First-principles data

Task: estimate the PET-OMAD-S (machine-learned potential) result for CaMg3C4N8 in R-3m.
Answer: E_f -0.74 eV atom⁻¹

Task: estimate the SCAN+rVV10 result for Li2BaSe2 in I4/mmm.
Answer: E_f -1.78 eV atom⁻¹

Task: estimate the optB86b-vdW result for Ta2Mo2S7Se in P3m1 (remark: doubtful: it includes the strain energy of another functional's geometry).
Answer: E_f -0.92 eV atom⁻¹

Q: What does MS1 give for Au2TiAl in P4/mmm?
A: The E_f is -0.61 eV atom⁻¹.